1. zinc-blende-type GaN alloyed with Sc at a cation fraction of 20.8%, cell and ions relaxed to zero stress, single Ga38Sc10N48 SQS cell: GGA-PBEsol (remark: not checked against measurements) ΔE vs. wurtzite (B4) 38.3 meV per formula unit
2. rs-Ga0.75Sc0.25N with 12.5 cation% Lu, cell and ions relaxed to zero stress, single Ga30Sc12Lu6N48 SQS cell: r²SCAN (remark: the same calculation in r2SCAN+rVV10 missed its lab check) ΔE vs. wurtzite (B4) 388.3 meV per formula unit
3. rock salt AlN with Ca on 12.5% of the cation sites and Ti on 12.5% of the cation sites, stress-free, one quasi-random Al36Ca6Ti6N48 cell: r2SCAN+rVV10 (remark: this method missed its lab check) ΔE vs. wurtzite (B4) 247.1 meV per formula unit
4. zb-GaN:Zn,Ti with Zn on 4.17% and Ti on 4.17% of cation sites, cell and ions relaxed to zero stress, single Ga44Zn2Ti2N48 SQS cell: GGA-PBEsol (remark: not checked against measurements) ΔE vs. wurtzite (B4) 19.2 meV per formula unit
5. zinc-blende-type Al0.67Sc0.33N alloyed with B at a cation fraction of 16.7%, cell and ions relaxed to zero stress, single Al24Sc16B8N48 SQS cell: GGA-PBEsol (remark: not checked against measurements) ΔE vs. wurtzite (B4) 121.7 meV per formula unit
6. cubic rocksalt (B1) GaN with zinc and zirconium substituting 4.17% and 4.17% of the cations, respectively, cell and ions relaxed to zero stress, single Ga44Zn2Zr2N48 SQS cell: HSE06 on r2SCAN+rVV10 geometries (remark: the same calculation in r2SCAN+rVV10 missed its lab check) ΔE vs. wurtzite (B4) 857.3 meV per formula unit
7. layered hexagonal (held flat) AlN with Zn on 12.5% of the cation sites and Si on 12.5% of the cation sites, stress-free, one quasi-random Al36Zn6Si6N48 cell: LDA (remark: not checked against measurements) ΔE vs. wurtzite (B4) 250.3 meV per formula unit
8. rock salt AlN with Mg on 8.33% of the cation sites and Zr on 8.33% of the cation sites, stress-free, one quasi-random Al40Mg4Zr4N48 cell: r²SCAN (remark: the same calculation in r2SCAN+rVV10 missed its lab check) ΔE vs. wurtzite (B4) 267.1 meV per formula unit
9. rs-AlN with 41.7 cation% Er, cell and ions relaxed to zero stress, single Al28Er20N48 SQS cell: HSE06 on r2SCAN+rVV10 geometries (remark: the same calculation in r2SCAN+rVV10 missed its lab check) ΔE vs. wurtzite (B4) 241.6 meV per formula unit
10. rock salt Al0.75Sc0.25N with Hf on 8.33% of the cation sites and C on 8.33% of the anion sites, stress-free, one quasi-random Al32Sc12Hf4C4N44 cell: HSE06 on r2SCAN+rVV10 geometries (remark: the same calculation in r2SCAN+rVV10 missed its lab check) ΔE vs. wurtzite (B4) 144.2 meV per formula unit
11. layered hexagonal Al0.75Sc0.25N alloyed with Ga (25% of the cation sublattice), flat layers imposed, cell and ions relaxed to zero stress, single Al24Sc12Ga12N48 SQS cell: r2SCAN+rVV10 (remark: not checked against measurements) ΔE vs. wurtzite (B4) 186.2 meV per formula unit
12. zinc-blende-type GaN alloyed with Gd at a cation fraction of 4.17%, cell and ions relaxed to zero stress, single Ga46Gd2N48 SQS cell: r2SCAN+rVV10 (remark: not checked against measurements) ΔE vs. wurtzite (B4) 19.8 meV per formula unit
13. zinc blende GaN with Gd on 8.33% of the cation sites, stress-free, one quasi-random Ga44Gd4N48 cell: r²SCAN (remark: not checked against measurements) ΔE vs. wurtzite (B4) 24.1 meV per formula unit
14. vacancy-compensated Zn-substituted B1-AlN (dopant cation fraction 6.25%, 2.08% of N sites empty), cell and ions relaxed to zero stress, single Al45Zn3N47 SQS cell: r2SCAN+rVV10 (remark: this method missed its lab check) ΔE vs. wurtzite (B4) 285.5 meV per formula unit
15. layered hexagonal Al0.67Sc0.33N alloyed with La (16.7% of the cation sublattice), flat layers imposed, cell and ions relaxed to zero stress, single Al24Sc16La8N48 SQS cell: r2SCAN+rVV10 (remark: not checked against measurements) ΔE vs. wurtzite (B4) 150.2 meV per formula unit
16. zinc blende Al0.67Sc0.33N with Mg on 2.08% of the cation sites and Hf on 2.08% of the cation sites, stress-free, one quasi-random Al30Sc16HfMgN48 cell: r²SCAN (remark: not checked against measurements) ΔE vs. wurtzite (B4) 115.7 meV per formula unit
17. zinc blende AlN with Sc on 16.7% of the cation sites, stress-free, one quasi-random Al40Sc8N48 cell: GGA-PBEsol (remark: not checked against measurements) ΔE vs. wurtzite (B4) 70.7 meV per formula unit
18. layered hexagonal Al0.67Sc0.33N alloyed with La (8.33% of the cation sublattice), flat layers imposed, cell and ions relaxed to zero stress, single Al28Sc16La4N48 SQS cell: HSE06 on r2SCAN+rVV10 geometries (remark: not checked against measurements) ΔE vs. wurtzite (B4) 146.5 meV per formula unit
19. rock salt GaN with Zn on 25% of the cation sites and Hf on 25% of the cation sites, stress-free, one quasi-random Ga24Zn12Hf12N48 cell: LDA (remark: the same calculation in r2SCAN+rVV10 missed its lab check) ΔE vs. wurtzite (B4) 347.4 meV per formula unit
20. AlN with dual cation substitution by Mg (12.5%) and Sn (12.5%) in the layered-hexagonal (h-BN-type) phase, layers held planar, cell and ions relaxed to zero stress, single Al36Mg6Sn6N48 SQS cell: GGA-PBEsol (remark: not checked against measurements) ΔE vs. wurtzite (B4) 187.3 meV per formula unit
21. Ge-substituted Zn0.67Mg0.33O in the rocksalt structure (cation-site occupancy: 2.08% Ge, 2.08% compensating vacancies), cell and ions relaxed to zero stress, single Zn30Mg16GeO48 SQS cell: HSE06 on r2SCAN+rVV10 geometries (remark: the same calculation in r2SCAN+rVV10 missed its lab check) ΔE vs. wurtzite (B4) 80.4 meV per formula unit
22. layered hexagonal GaN alloyed with Sc (37.5% of the cation sublattice), flat layers imposed, cell and ions relaxed to zero stress, single Ga30Sc18N48 SQS cell: r2SCAN+rVV10 (remark: not checked against measurements) ΔE vs. wurtzite (B4) 166.1 meV per formula unit
23. cubic rocksalt (B1) AlN with calcium and vanadium substituting 16.7% and 8.33% of the cations, respectively, cell and ions relaxed to zero stress, single Al36Ca8V4N48 SQS cell: GGA-PBEsol (remark: the same calculation in r2SCAN+rVV10 missed its lab check) ΔE vs. wurtzite (B4) 197.3 meV per formula unit
24. zinc blende AlN with Ca on 25% of the cation sites and Si on 25% of the cation sites, stress-free, one quasi-random Al24Ca12Si12N48 cell: r²SCAN (remark: not checked against measurements) ΔE vs. wurtzite (B4) 120.4 meV per formula unit